Crystal & Case & Functional & Remark & Result \\
\hline
bare Ru(0001) surface & reaction HfCp2Cl2 → Hf(C5H5)2Cl* + Cl* (HfCp2Cl2 = dichlorobis(cyclopentadienyl)hafnium) at a full inhibitor layer of butanethiol (bound by BuSH → C4H9S* + ½ H2; 5.7 per nm²), less one molecule per cell,, 1.57 nm² cell, gas at 10 Pa & transition-state theory on optB88-vdW//r2SCAN+rVV10 & not checked against measurements; a product has no bond to the surface, and might desorb; its electronic state is in doubt; the product can fall back, so it assumes a further step that takes 1 s; with estimated vibrations & log10 of the net rate per site in s⁻¹, ignoring competing reactions (150 °C) -21.1; log10 of the net rate per site in s⁻¹, ignoring competing reactions (250 °C) -17.6; log10 of the net rate per site in s⁻¹, ignoring competing reactions (350 °C) -16.5 \\
methylated amorphous SiO$_2$ with 2.8 Si-CH$_3$/nm² and 1.4 OH/nm² (model of SiOCH) & reaction CF3COOH → O2CCF3* + H* (opening one of the surface's Si-O bonds), 1.45 nm² cell, gas at 10 Pa & transition-state theory on r2SCAN+rVV10 & this method missed its lab check on sticking probabilities; one patch of a glass that a learned potential made; the product can fall back, so it assumes a further step that takes 1 s; the slab may have a lower form; with estimated vibrations & log10 of the net rate per site in s⁻¹, ignoring competing reactions (150 °C) -16.4; log10 of the net rate per site in s⁻¹, ignoring competing reactions (250 °C) -16.0; log10 of the net rate per site in s⁻¹, ignoring competing reactions (350 °C) -15.7; log10 of the net rate per site in s⁻¹, ignoring competing reactions (450 °C) -15.5 \\
a-Si$_3$N$_4$ with 4.3 NH$_2$/nm² and 4.3 NH/nm² & reaction N-H* + Ru(tmm)(CO)3 → N-Ru(CO)3(tmm·H)* (Ru(tmm)(CO)3 = tricarbonyl(trimethylenemethane)ruthenium) at a full inhibitor layer of benzenethiol (bound by PhSH + NH2* → C6H5S* + NH3; 3.4 per nm²), less one molecule per cell,, 1.16 nm² cell, gas at 10 Pa & transition-state theory on r2SCAN+rVV10 & not checked against measurements; its edge-sharing tetrahedra may be unusually reactive; one patch of a glass that a learned potential made; the product can fall back, so it assumes a further step that takes 1 s; the slab has a lower form; with estimated vibrations & log10 of the net rate per site in s⁻¹, ignoring competing reactions (150 °C) -15.5; log10 of the net rate per site in s⁻¹, ignoring competing reactions (250 °C) -15.2; log10 of the net rate per site in s⁻¹, ignoring competing reactions (350 °C) -14.9 \\
O-terminated TiN(111) with 1 ML O on the sites of the next N layer and H on 1/3 of the O atoms & reaction O-H* + Ru(tmm)(CO)3 → O-Ru(CO)3(tmm·H)* (Ru(tmm)(CO)3 = tricarbonyl(trimethylenemethane)ruthenium) at a full inhibitor layer of trimethoxy(propyl)silane (bound by Si(nPr)(OMe)3 + H* → SiC5H13O2* + CH4O; 1.8 per nm²), 1.62 nm² cell, gas at 10 Pa & transition-state theory on optB88-vdW//r2SCAN+rVV10 & not checked against measurements; from a constrained structure, not a true saddle; the product can fall back, so it assumes a further step that takes 1 s; with estimated vibrations & log10 of the net rate per site in s⁻¹, ignoring competing reactions (150 °C) -20.9; log10 of the net rate per site in s⁻¹, ignoring competing reactions (250 °C) -19.6; log10 of the net rate per site in s⁻¹, ignoring competing reactions (350 °C) -18.6 \\
bare Co(0001) surface & reaction C4H9S* + H2O → BuSH + OH* at a full inhibitor layer of butanethiol (bound by BuSH → C4H9S* + ½ H2; 6.1 per nm²), 1.47 nm² cell, gas at 10 Pa & transition-state theory on r2SCAN+rVV10 & this method missed its lab check on layers' densities and losses; a higher saddle may lie on the way & log10 of the net rate per site in s⁻¹, ignoring competing reactions (150 °C) -15.5; log10 of the net rate per site in s⁻¹, ignoring competing reactions (250 °C) -11.3; log10 of the net rate per site in s⁻¹, ignoring competing reactions (350 °C) -8.5; log10 of the net rate per site in s⁻¹, ignoring competing reactions (450 °C) -6.8 \\
amorphous Al$_2$O$_3$ surface bearing 7.2 OH groups per nm² & reaction Si2H6 → SiH2(SiH3)* + H*, 1.11 nm² cell, gas at 10 Pa & transition-state theory on optB88-vdW//r2SCAN+rVV10 & r2SCAN+rVV10 missed its lab check on sticking probabilities; a lower path may exist; a product has no bond to the surface, and might desorb; includes a surface proton's move; one patch of a glass that a learned potential made; the product can fall back, so it assumes a further step that takes 1 s; the saddle may be that of another motion; the slab has a lower form; with estimated vibrations & log10 of the net rate per site in s⁻¹, ignoring competing reactions (150 °C) -9.6; log10 of the net rate per site in s⁻¹, ignoring competing reactions (250 °C) -9.8; log10 of the net rate per site in s⁻¹, ignoring competing reactions (350 °C) -10.4; log10 of the net rate per site in s⁻¹, ignoring competing reactions (450 °C) -10.8 \\
amorphous HfO$_2$ surface bearing 6.7 OH groups per nm² & reaction Hf(NMe2)4 → HfC8H24N4(H)* (in which the surface's O-H bond parts, with what it took from the surface in brackets; Hf(NMe2)4 = tetrakis(dimethylamido)hafnium) at a full inhibitor layer of ethanol (bound by EtOH + OH* → C2H5O* + H2O; 5.9 per nm²), 1.19 nm² cell, gas at 10 Pa & transition-state theory on optB88-vdW//r2SCAN+rVV10 & not checked against measurements; a product has no bond to the surface, and might desorb; one patch of a glass that a learned potential made; the product can fall back, so it assumes a further step that takes 1 s; with estimated vibrations & log10 of the net rate per site in s⁻¹, ignoring competing reactions (150 °C) -30.9; log10 of the net rate per site in s⁻¹, ignoring competing reactions (250 °C) -29.0; log10 of the net rate per site in s⁻¹, ignoring competing reactions (350 °C) -27.7 \\
amorphous Ta$_2$O$_5$ surface bearing 4.7 OH groups per nm² & reaction O-H* + HfCpCl3 → O-HfCl3* + CpH (HfCpCl3 = trichloro(cyclopentadienyl)hafnium), 1.27 nm² cell, gas at 10 Pa & transition-state theory on r2SCAN+rVV10 & this method missed its lab check on sticking probabilities; includes a surface proton's move; one patch of a glass that a learned potential made; other bonds change too; the slab has a lower form; with estimated vibrations & log10 of the net rate per site in s⁻¹, ignoring competing reactions (150 °C) -2.9; log10 of the net rate per site in s⁻¹, ignoring competing reactions (250 °C) 0.0; log10 of the net rate per site in s⁻¹, ignoring competing reactions (350 °C) 2.0; log10 of the net rate per site in s⁻¹, ignoring competing reactions (450 °C) 2.1 \\
bare Cu(111) surface & reaction C6H4N3* + H2O → benzotriazole + OH* at a full inhibitor layer of benzotriazole (bound by benzotriazole → C6H4N3* + ½ H2; 4.7 per nm²), 1.48 nm² cell, gas at 10 Pa & transition-state theory on rev-vdW-DF2//r2SCAN+rVV10 & r2SCAN+rVV10 missed its lab check on layers' densities and losses; includes a rearrangement of the surface; other bonds change too & log10 of the net rate per site in s⁻¹, ignoring competing reactions (150 °C) -2.4; log10 of the net rate per site in s⁻¹, ignoring competing reactions (250 °C) -0.6; log10 of the net rate per site in s⁻¹, ignoring competing reactions (350 °C) 0.5; log10 of the net rate per site in s⁻¹, ignoring competing reactions (450 °C) 1.3 \\
bare W(110) surface & reaction [C8H20NSi]* + HfCp(NMe2)3 → NMe2* + [C8H20NSi]Hf(C5H5)(NMe2)2* (HfCp(NMe2)3 = (cyclopentadienyl)tris(dimethylamido)hafnium) at a full inhibitor layer of butyl(dimethylamino)dimethylsilane (bound by SiMe2(nBu)(NMe2) → SiC8H20N* + ½ H2; 2.0 per nm²), less one molecule per cell,, 1.48 nm² cell, gas at 10 Pa & transition-state theory on optB88-vdW//r2SCAN+rVV10 & not checked against measurements; with estimated vibrations & log10 of the net rate per site in s⁻¹, ignoring competing reactions (150 °C) -20.6; log10 of the net rate per site in s⁻¹, ignoring competing reactions (250 °C) -18.0; log10 of the net rate per site in s⁻¹, ignoring competing reactions (350 °C) -16.3 \\
bare Mo(110) surface & reaction Hacac → acac* + H* (by O-H scission; Hacac = acetylacetone (enol)), 1.12 nm² cell, gas at 10 Pa & transition-state theory on rev-vdW-DF2//r2SCAN+rVV10 & this method missed its lab check on sticking probabilities; with estimated vibrations & log10 of the net rate per site in s⁻¹, ignoring competing reactions (150 °C) 4.4; log10 of the net rate per site in s⁻¹, ignoring competing reactions (250 °C) 4.4; log10 of the net rate per site in s⁻¹, ignoring competing reactions (350 °C) 4.3; log10 of the net rate per site in s⁻¹, ignoring competing reactions (450 °C) 4.3 \\